trigonal Ga₂TeSe (space group P3̄m1), two-dimensional crystal, 1 layer thick | DFT-LDA (remark: doubtful) | EA: 4.41 eV
In₃Al₂GaSe₆, two-dimensional crystal | GGA-PBE (remark: doubtful) | valence band maximum below the vacuum level: 6.16 eV
SnSiS2Se2 (space group Pm), sheet, 2 layers | PBE+D3(BJ) (remark: doubtful: the gap is so narrow that the bands may be crossed or inverted) | computed lowest direct bandgap: 0.570 eV
Sc2TiSiO7 (space group Cm), (010) surface, 8.8 Å film | GGA-PBE | computed lowest direct bandgap: 3.846 eV
cubic Laves phase YNi₂ | GGA-PBE | DOS near EF (about ±0.4 eV): 0.709 states/eV per atom
hexagonal delafossite copper scandium oxide, (112̄0)-oriented surface, 8.0 Å thick film | rigid-ion Morse (force field) | surface formation energy: 1.17 J/m²
Al5GaSe6, sheet | r²SCAN (remark: doubtful) | valence band maximum below the vacuum level: 5.91 eV
alpha-Ga₄GeO₈, neutral Ge-on-Ga antisite defect (4-fold site), 26-atom host supercell | PBE+D3(BJ) | computed largest spacing between adjacent energy levels near the Fermi level: 1.786 eV | computed HOMO-LUMO gap: 0.000 eV
orthorhombic iodine trifluoride (space group Cmc2₁) | rev-vdW-DF2 | V/N: 17.3 Å³/atom
trigonal GaAlP₂ (space group P3m1) | SevenNet-0 (machine-learned potential) | V/N: 20.9 Å³/atom
monoclinic TaAsP (space group C2/m), neutral As-on-Ta antisite defect, 36-atom host supercell | r²SCAN | DOS near EF (about ±0.4 eV): 0.222 states/eV per atom
orthorhombic Pb₃HgSeTe₃ (space group Amm2), (0 1 0)-oriented surface, 6.1 Å thick film | GGA-PBEsol | EA: 3.94 eV
tetragonal Cu₂NF (space group P4̄m2), C dopant on a N site, x_C = 25% | GGA-PBEsol | DOS near EF (about ±0.4 eV): 0.312 states/eV per atom
CdHg2S3 (space group P3m1) | MACE-MPA-0 (machine-learned potential) | V/N: 26.9 Å³/atom
manganese(II) selenide, (001) slab, about 8 Å thick, with zinc in place of the outermost manganese | GGA-PBE | magnetization M: 0.76 μB/atom
orthorhombic Co₃Cu₂AgSn₂ (space group Pmm2) | GGA-PBE | magnetization M: 0.39 μB/atom
indium(III) arsenide, (110) slab, roughly 9 angstroms thick | GGA-PBE | EA: 4.02 eV
tetragonal TaNbC₂ (space group P4/mmm) | GGA-PBEsol | minimum optical phonon frequency ω_min at the Γ point (imaginary modes negative): 183.5 1/cm
tetragonal B₂AlN₃ (space group I4̄m2), (1 0 0)-oriented surface, 8.2 Å thick film | PBE0@PBE | computed E_gap: 3.65 eV
orthorhombic KTiSn₂O₆ (space group Amm2) | GGA-PBE | enthalpy of formation: -1.72 eV/atom
epsilon-InSe (space group P-6m2), sheet, 1 layer | PET-OMat-S+D3(BJ) (machine-learned potential) | cleavage energy: 0.31 J/m²
tetragonal stannous oxide, two-dimensional crystal, 1 layer thick | PBE+D3 | valence band maximum below the vacuum level: 5.41 eV [experimental value: SnO (P4/nmm): ionisation energy = 4.65 eV (film, p-type, measured in air, photoelectron spectroscopy in air)]
iridium monosilicide, (100) slab, about 8 Å thick, with carbon in place of the outermost silicon | GGA-PBE | computed E_gap: 0.00 eV
monoclinic Si₂GeO₆ (space group C2) | rSCAN (remark: doubtful: it includes the strain energy of another functional's geometry) | enthalpy of formation: -2.54 eV/atom
rhombohedral InGaAl₂Sb₄ (space group R3m) | GGA-PBEsol (remark: without LO-TO splitting) | highest-frequency Γ mode without LO–TO splitting: 319 1/cm
In2GaAlN4 (space group P3m1), neutral N vacancy (next to 3 Al and 1 Ga), 32-atom cell | GGA-PBEsol | computed largest spacing between adjacent energy levels near the Fermi level: 0.962 eV | computed HOMO-LUMO gap: 0.000 eV
cubic Ir₃Al (space group Pm3̄m), neutral Al-site vacancy, in the iridium-rich limit, using a cell of 32 atoms | GGA-PBEsol | E_f: 2.55 eV
tetragonal AGS, neutral Ag-on-Ga antisite defect, relative to the pure elements, supercell of 32 atoms | GGA-PBE (remark: doubtful) | E_f: 2.84 eV
Mg4Cu3AuSn4 (space group P-43m) | PET-MAD-S 1.6 (machine-learned potential) | V/N: 20.4 Å³/atom
orthorhombic tridymite (silicon dioxide) (space group C222₁), (1 1 0)-oriented surface, 13.2 Å thick film | WC (remark: doubtful: it includes the strain energy of another functional's geometry) | surface formation energy: 1.79 J/m² [experimental value: SiO2 (amorphous): mean surface energy = 0.259 J/m² (296 K, heat of solution)]
Al3NO3 (space group R-3m), C substituting for N, 1 in 4 | GGA-PBE | a: 5.685 angstrom | c-axis lattice parameter: 14.27 angstrom | average distance from the impurity site to the 4 nearest atoms: 1.974 angstrom | relative change in volume per atom: 1.359 %
rhombohedral HfNiSi₄ (space group R3̄m), (112̄0)-oriented surface, 5.5 Å thick film | optB88-vdW (remark: doubtful: it includes the strain energy of another functional's geometry) | surface formation energy: 1.60 J/m²